Calculated properties

triclinic Ag16Al15BSe8S24 (space group P1, #1) by r²SCANh => calculated band gap with spin-orbit coupling 2.92 eV, density 4.25 g/cm³, energy above competing phases 12 meV/atom
Ca4AlZr4Ge7O28 (space group P1) by r2SCAN => bulk modulus 123 GPa
cubic Pd2MnIn (space group Fm-3m, #225) by r2SCAN => bulk modulus 138 GPa
rhombohedral LuBiTe3 (space group R3m, #160) by r²SCAN+rVV10 => magnetic moment 0.00 μB per atom
CuPN2 (space group I-42d), (111) surface by r²SCAN+rVV10 (remark: may be polar) => surface energy 1.99 J/m²
cubic Laves phase TiCr2 by r2SCAN => density 6.35 g/cm³, energy above competing phases 82 meV/atom, cohesive energy 3.80 eV/atom, states at Fermi level 0.46 per eV per atom
trigonal RbAu3Se2 (space group P-3m1, #164) by r2SCAN => formation energy -0.50 eV per atom
monoclinic Ag2NiMnO4 (space group P2/c, #13) by r²SCAN+U => volume 11.8 Å³ per atom